{"formula": "the aqueous cleavage of the Si-O bond of Si(CH3)(OH)2-OSiH3 (a cluster model of a low-k organosilicate) by HF with H3O⁺", "case": "3 further explicit waters, etchant at 1 mol/L, its parts already together, an alternative to the lowest path found, associative path", "xc": "DLPNO-CCSD(T)/CBS//B3LYP-D4 plus ωB97M-V/SMD solvation", "remark": "this method missed its lab check", "largest free energy barrier at 25 °C measured from the reactants or any preceding minimum [kJ/mol]": 71.8}
{"formula": "aqueous cleavage of the Si-C bond of Si(OH)3-CH2NH2 (a cluster model of a low-k film, as made or after a plasma) by HF", "case": "plus 3 explicit H2O, etchant conc. 1 M, proceeding associatively", "xc": "ωB97M-V/SMD//B3LYP-D4", "remark": "this method missed its lab check", "largest free energy barrier at 25 °C measured from the reactants or any preceding minimum [kJ/mol]": 110.1, "common logarithm of the transition-state theory (TST) rate per bond per second in 1 molar etchant at 25 °C": -6.5, "per-bond log_10(k_TST/L mol⁻¹ s⁻¹) at 25 °C in the dilute limit": -0.7}
{"formula": "aqueous cleavage of the Si-Si bond of SiF-Si at a corner of a ten-atom cage cut from silicon and capped with H, as on a (111) face (a cluster model of silicon) by F⁻", "case": "plus 3 explicit H2O, etchant conc. 1 M, proceeding associatively", "xc": "r²SCAN-D4/SMD//B3LYP-D4", "remark": "this method missed its lab check; rough, as its top isn't a saddle; B3LYP-D4 and ωB97M-V disagree, so the saddle may be misplaced", "largest free energy barrier at 25 °C measured from the reactants or any preceding minimum [kJ/mol]": 78.5, "common logarithm of the transition-state theory (TST) rate per bond per second in 1 molar etchant at 25 °C": -1.0}
{"formula": "aqueous cleavage of the Si-O bond of Si(OH)3-OH by H2O2 (keeping its O-O bond)", "case": "plus 3 explicit H2O, etchant conc. 1 M, proceeding associatively", "xc": "ωB97M-V/SMD//B3LYP-D4", "remark": "this method missed its lab check", "largest free energy barrier at 25 °C measured from the reactants or any preceding minimum [kJ/mol]": 77.3, "common logarithm of the transition-state theory (TST) rate per bond per second in 1 molar etchant at 25 °C": -0.8, "per-bond log_10(k_TST/L mol⁻¹ s⁻¹) at 25 °C in the dilute limit": -0.8}
{"formula": "the aqueous cleavage of the Si-C bond of SiF3-CH3 (a cluster model of a low-k organosilicate) by F⁻", "case": "3 further explicit waters, etchant at 1 mol/L, an alternative to the lowest path found, associative path", "xc": "PBE0-D3(BJ)/SMD//B3LYP-D4", "remark": "this method missed its lab check; rough, as a constrained structure stands in for a saddle", "largest free energy barrier at 25 °C measured from the reactants or any preceding minimum [kJ/mol]": 126.8}
{"formula": "the aqueous cleavage of the Si-N bond of Si(NHSiH3)2F-NHSiH3 (a cluster model of silicon nitride) by H2SO4", "case": "3 further explicit waters, etchant at 1 mol/L, its parts already together, an alternative to the lowest path found, associative path", "xc": "r²SCAN-D4/SMD//B3LYP-D4", "remark": "this method missed its lab check; ωB97M-V's Si-N barriers are far below those from measured etch rates", "largest free energy barrier at 25 °C measured from the reactants or any preceding minimum [kJ/mol]": 39.0}
{"formula": "Ge–H bond cleavage by H2O in the Ge(SiH3)3–H cluster model of SiGe in aqueous solution", "case": "3 additional explicit water molecules, pure water, direct pathway without an adduct", "xc": "LC-ωPBE-D3(BJ)/SMD//B3LYP-D4", "remark": "this method missed its lab check; ωB97M-V's barriers for Ge and SiGe are far above those from measured etch rates", "largest free energy barrier at 25 °C measured from the reactants or any preceding minimum [kJ/mol]": 199.3, "lg(k/s⁻¹) per bond from Eyring theory in pure H2O at 25 °C": -22.1}
{"formula": "aqueous Si-Ge scission with F⁻ as the etching species (Si(SiH3)2(OH)-GeH3 cluster for SiGe)", "case": "3 additional explicit water molecules, 1 M etchant, direct pathway without an adduct, not the lowest path found", "xc": "PBE0-D3(BJ)/SMD//B3LYP-D4", "remark": "this method missed its lab check; ωB97M-V's barriers for Ge and SiGe are far above those from measured etch rates", "largest free energy barrier at 25 °C measured from the reactants or any preceding minimum [kJ/mol]": 63.9}
{"formula": "HCl-mediated Ge–O bond scission in the GeO2 model cluster Ge(OH)2F-OGe(OH)3 in water", "case": "microsolvated by 3 additional H2O, c(preassociated etchant) = 1 mol/L, associative path", "xc": "LC-ωPBE-D3(BJ)/SMD//B3LYP-D4", "remark": "this method missed its lab check", "largest free energy barrier at 25 °C measured from the reactants or any preceding minimum [kJ/mol]": 32.9, "log10 k (Eyring, per bond, k in s⁻¹, 25 °C, 1 M preassociated etchant)": 7.0}
{"formula": "aqueous cleavage of the Si-O bond of SiF2-O in the ring SiF2O(SiH2O)3 (a cluster model of SiO2) by F⁻", "case": "3 additional explicit H₂O, etchant at 1 mol L⁻¹, alternative pathway (associative) rather than the lowest found", "xc": "PBE0-D3(BJ)/SMD//B3LYP-D4", "remark": "this method missed its lab check", "largest free energy barrier at 25 °C measured from the reactants or any preceding minimum [kJ/mol]": 49.2}
{"formula": "wet-chemical oxidation of the Ge-H bond in GeF3-H with aqueous PAA (peracetic acid)", "case": "extra explicit H2O: 3, etchant: 1 mol/L, reaction type: multistep oxidation", "xc": "ωB97M-V/SMD//B3LYP-D4", "remark": "this method missed its lab check; probably too high, as this functional overestimates saddles with a long O-O bond; ωB97M-V's barriers for Ge and SiGe are far above those from measured etch rates", "largest free energy barrier at 25 °C measured from the reactants or any preceding minimum [kJ/mol]": 108.2, "common logarithm of the transition-state theory (TST) rate per bond per second in 1 molar etchant at 25 °C": -6.2, "per-bond log_10(k_TST/L mol⁻¹ s⁻¹) at 25 °C in the dilute limit": -6.2}
{"formula": "NH3-mediated Si–O bond scission in the SiO2 model cluster Si(OSiH3)(OH)2-OSiH3 in water", "case": "plus 3 explicit H2O, etchant conc. 1 M, proceeding associatively", "xc": "LC-ωPBE-D3(BJ)/SMD//B3LYP-D4", "remark": "this method missed its lab check", "largest free energy barrier at 25 °C measured from the reactants or any preceding minimum [kJ/mol]": 116.9, "common logarithm of the transition-state theory (TST) rate per bond per second in 1 molar etchant at 25 °C": -7.7}
{"formula": "H3PO4-mediated Si–N bond scission in the SiCN model cluster Si(CH3)3-NHSiH3 in water", "case": "3 extra explicit H2O, [etchant] = 1 M, direct route, no adduct", "xc": "ωB97M-V/SMD//B3LYP-D4", "remark": "this method missed its lab check; ωB97M-V's Si-N barriers are far below those from measured etch rates", "largest free energy barrier at 25 °C measured from the reactants or any preceding minimum [kJ/mol]": 46.1, "common logarithm of the transition-state theory (TST) rate per bond per second in 1 molar etchant at 25 °C": 4.7, "per-bond log_10(k_TST/L mol⁻¹ s⁻¹) at 25 °C in the dilute limit": 4.7}
{"formula": "aqueous cleavage of the Si-N bond of Si(OH)2-NH in the ring Si(OH)2NH(SiH2NH)3 (a cluster model of silicon nitride) by HF with H3O⁺", "case": "microsolvated by 3 additional H2O, c(preassociated etchant) = 1 mol/L, associative path", "xc": "LC-ωPBE-D3(BJ)/SMD//B3LYP-D4", "remark": "this method missed its lab check; ωB97M-V's Si-N barriers are far below those from measured etch rates", "largest free energy barrier at 25 °C measured from the reactants or any preceding minimum [kJ/mol]": 27.7, "log10 k (Eyring, per bond, k in s⁻¹, 25 °C, 1 M preassociated etchant)": 7.9}
{"formula": "aqueous cleavage of the Si-N bond of Si(NHSiH3)3-NH2 (a cluster model of silicon nitride) by HO2⁻ (keeping its O-O bond)", "case": "3 additional explicit H₂O, etchant at 1 mol L⁻¹, alternative pathway (associative) rather than the lowest found", "xc": "PBE0-D3(BJ)/SMD//B3LYP-D4", "remark": "this method missed its lab check; ωB97M-V's Si-N barriers are far below those from measured etch rates", "largest free energy barrier at 25 °C measured from the reactants or any preceding minimum [kJ/mol]": 47.5}
{"formula": "Ge–H cleavage of Ge(GeH3)2F-H by HF2⁻ (germanium cluster model, aqueous)", "case": "3 additional explicit water molecules, 1 M etchant, direct pathway without an adduct, not the lowest path found", "xc": "LC-ωPBE-D3(BJ)/SMD//B3LYP-D4", "remark": "this method missed its lab check; ωB97M-V's barriers for Ge and SiGe are far above those from measured etch rates", "largest free energy barrier at 25 °C measured from the reactants or any preceding minimum [kJ/mol]": 129.2}
{"formula": "aqueous Si–Si bond cleavage in SiH(SiH3)2-SiH3 (a cluster model of silicon) by H2O with the assistance of HF", "case": "3 extra explicit H2O, [etchant] = 1 M, direct route, no adduct", "xc": "ωB97M-V/C-PCM//B3LYP-D4", "remark": "this method missed its lab check", "largest free energy barrier at 25 °C measured from the reactants or any preceding minimum [kJ/mol]": 166.7, "common logarithm of the transition-state theory (TST) rate per bond per second in 1 molar etchant at 25 °C": -16.4}
{"formula": "SiGe etching by aqueous OH⁻ plus N(CH3)4⁺ (cluster SiH2(GeH3)-GeH3, Si-Ge bond broken)", "case": "microsolvated by 3 additional H2O, c(preassociated etchant) = 1 mol/L, associative path", "xc": "ωB97M-V/SMD//B3LYP-D4", "remark": "this method missed its lab check; a structure keeps a stray imaginary mode; the vibrations don't confirm a saddle; ωB97M-V's barriers for Ge and SiGe are far above those from measured etch rates", "largest free energy barrier at 25 °C measured from the reactants or any preceding minimum [kJ/mol]": 46.9, "log10 k (Eyring, per bond, k in s⁻¹, 25 °C, 1 M preassociated etchant)": 4.6}
{"formula": "Si–Si bond oxidation by H2O2 in water (Si(SiH3)(SnH3)(OH)-SiH3 cluster model of SiGeSn)", "case": "3 extra explicit waters, c(etchant) = 1 mol/L, oxidation in one step", "xc": "ωB97M-V/SMD//B3LYP-D4", "remark": "this method missed its lab check; a lower path may exist; probably too high, as this functional overestimates saddles with a long O-O bond", "largest free energy barrier at 25 °C measured from the reactants or any preceding minimum [kJ/mol]": 140.0, "common logarithm of the transition-state theory (TST) rate per bond per second in 1 molar etchant at 25 °C": -11.7, "per-bond log_10(k_TST/L mol⁻¹ s⁻¹) at 25 °C in the dilute limit": -11.7}
{"formula": "oxidation of the Si–Ge bond in the SiGe cluster model SiHF2-GeH3 by HO2⁻ in water", "case": "extra explicit H2O: 3, etchant: 1 mol/L, reaction type: multistep oxidation", "xc": "PBE0-D3(BJ)/SMD//B3LYP-D4", "remark": "this method missed its lab check; ωB97M-V's barriers for Ge and SiGe are far above those from measured etch rates", "largest free energy barrier at 25 °C measured from the reactants or any preceding minimum [kJ/mol]": 27.4, "common logarithm of the transition-state theory (TST) rate per bond per second in 1 molar etchant at 25 °C": 8.0}
{"formula": "SiO2 etching by aqueous HF2⁻ plus NH4⁺ (cluster Si(OH)F2-OSiH3, Si-O bond broken)", "case": "microsolvated by 3 additional H2O, c(preassociated etchant) = 1 mol/L, associative path", "xc": "ωB97M-V/SMD//B3LYP-D4", "remark": "this method missed its lab check", "largest free energy barrier at 25 °C measured from the reactants or any preceding minimum [kJ/mol]": 38.2, "log10 k (Eyring, per bond, k in s⁻¹, 25 °C, 1 M preassociated etchant)": 6.1}
{"formula": "aqueous cleavage of the Ti-N bond of Ti(NH2)3-NHTi(NH2)3 (a cluster model of a nitrogen-rich nitride of Ti) by HF2⁻", "case": "plus 3 explicit H2O, etchant conc. 1 M, route beginning with attachment of the incoming group to the metal", "xc": "ωB97M-V/SMD//B3LYP-D4", "remark": "this method missed its lab check; the metal has fewer neighbors than in many solids, so may react far more easily than its film; the metal may hold too few waters; ωB97M-V's barriers on metals are below measured ones; forms with a further bridge, which can be much lower, were left out", "Gibbs free energy of activation ΔG‡ at 25 °C for the greatest climb from the reactants or any previously reached minimum (whether or not on the path) [kJ/mol]": 45.5, "common logarithm of the transition-state theory (TST) rate per bond per second in 1 molar etchant at 25 °C": 4.8}
{"formula": "aqueous In-O scission with F⁻ as the etching species (In(OH)2(H2O)-OIn(OH)2(H2O) cluster for In2O3)", "case": "plus 3 explicit H2O, etchant conc. 1 M, route beginning with attachment of the incoming group to the metal", "xc": "ωB97M-V/SMD//B3LYP-D4", "remark": "this method missed its lab check; the metal has fewer neighbors than in many solids, so may react far more easily than its film; the metal may hold too few waters; ωB97M-V's barriers on metals are below measured ones; forms with a further bridge, which can be much lower, were left out", "largest free energy barrier at 25 °C measured from the reactants or any preceding minimum [kJ/mol]": 31.0, "common logarithm of the transition-state theory (TST) rate per bond per second in 1 molar etchant at 25 °C": 7.4}
{"formula": "the aqueous cleavage of the Si-O bond of Si(OSiH3)2F-OSiH3 (a cluster model of SiO2) by H2O2 (keeping its O-O bond)", "case": "3 further explicit waters, etchant at 1 mol/L, an alternative to the lowest path found, associative path", "xc": "ωB97M-V/SMD//B3LYP-D4", "remark": "this method missed its lab check", "largest free energy barrier at 25 °C measured from the reactants or any preceding minimum [kJ/mol]": 84.5}
{"formula": "aqueous oxidation of the Si-Si bond of SiH-Si across the dimer of a nine-atom cage cut from Si(100) and capped with H (a cluster model of silicon) by HO2⁻", "case": "extra explicit H2O: 3, etchant: 1 mol/L, reaction type: multistep oxidation", "xc": "LC-ωPBE-D3(BJ)/SMD//B3LYP-D4", "remark": "this method missed its lab check", "largest free energy barrier at 25 °C measured from the reactants or any preceding minimum [kJ/mol]": 69.0, "common logarithm of the transition-state theory (TST) rate per bond per second in 1 molar etchant at 25 °C": 0.7}
{"formula": "HCl-mediated Si–N bond cleavage in the Si(OH)3-N(SiH3)2 cluster model of SiN_x in water", "case": "explicit solvation by 3 extra waters, 1 molar etchant in preassociated form, direct channel, not via an adduct", "xc": "PBE0-D3(BJ)/SMD//B3LYP-D4", "remark": "this method missed its lab check; ωB97M-V's Si-N barriers are far below those from measured etch rates", "largest free energy barrier at 25 °C measured from the reactants or any preceding minimum [kJ/mol]": 64.6, "log10 k (Eyring, per bond, k in s⁻¹, 25 °C, 1 M preassociated etchant)": 1.5}
{"formula": "aqueous Si-N scission with F⁻ as the etching species (Si(OH)3-NHBH2 cluster for SiBN)", "case": "plus 3 explicit H2O, etchant conc. 1 M, proceeding associatively", "xc": "DLPNO-CCSD(T)/CBS//B3LYP-D4 plus ωB97M-V/SMD solvation", "remark": "this method missed its lab check; ωB97M-V's Si-N barriers are far below those from measured etch rates", "largest free energy barrier at 25 °C measured from the reactants or any preceding minimum [kJ/mol]": 94.7, "common logarithm of the transition-state theory (TST) rate per bond per second in 1 molar etchant at 25 °C": -3.8}
{"formula": "water attack on the SiN_x model cluster Si(NH2)2(OH)-NH2 in the aqueous phase with rupture of the Si–N bond", "case": "neat H₂O, associative path, 3 added explicit H₂O", "xc": "PBE0-D3(BJ)/SMD//B3LYP-D4", "remark": "this method missed its lab check; ωB97M-V's Si-N barriers are far below those from measured etch rates", "largest free energy barrier at 25 °C measured from the reactants or any preceding minimum [kJ/mol]": 49.2, "lg(k/s⁻¹) per bond from Eyring theory in pure H2O at 25 °C": 4.2}
{"formula": "NH3-mediated Si–N bond cleavage in the Si(NHSiH3)2(OH)-NHSiH3 cluster model of SiN_x in water", "case": "3 additional explicit H₂O, etchant at 1 mol L⁻¹, alternative pathway (associative) rather than the lowest found", "xc": "PBE0-D3(BJ)/SMD//B3LYP-D4", "remark": "this method missed its lab check; ωB97M-V's Si-N barriers are far below those from measured etch rates", "largest free energy barrier at 25 °C measured from the reactants or any preceding minimum [kJ/mol]": 99.3}
{"formula": "aqueous Ge-O scission with F⁻ as the etching species (GeH2(SiH3)-OH cluster for SiGe)", "case": "3 additional explicit H₂O, etchant at 1 mol L⁻¹, alternative pathway (associative) rather than the lowest found", "xc": "ωB97M-V/SMD//B3LYP-D4", "remark": "this method missed its lab check; rough, as a constrained structure stands in for a saddle", "largest free energy barrier at 25 °C measured from the reactants or any preceding minimum [kJ/mol]": 88.1}
{"formula": "F⁻-assisted hydrolysis of the Si–O bond in Si(OSiH3)2(OH)-OSiH3 (SiO2 cluster model) in aqueous solution", "case": "plus 3 explicit H2O, etchant conc. 1 M, proceeding associatively", "xc": "r²SCAN-D4/SMD//B3LYP-D4", "remark": "this method missed its lab check", "largest free energy barrier at 25 °C measured from the reactants or any preceding minimum [kJ/mol]": 60.4, "common logarithm of the transition-state theory (TST) rate per bond per second in 1 molar etchant at 25 °C": 2.2}
{"formula": "water-induced Si–H scission in the Si model cluster Si(SiH3)3-H under aqueous conditions", "case": "in pure water, 3 extra waters treated explicitly, direct reaction without adduct formation, not the most favorable pathway found", "xc": "PBE0-D3(BJ)/SMD//B3LYP-D4", "remark": "this method missed its lab check", "largest free energy barrier at 25 °C measured from the reactants or any preceding minimum [kJ/mol]": 140.3}